Computed values

r2SCAN, with a core hole predicts that HgMgSeTe in R3m (element: Mg) has an average Mg 2p3/2 core-electron binding energy (CEBE) in the core-hole approach of 50.77 eV and a range of Mg 2p3/2 core-level binding energies across sites of 0.00 eV.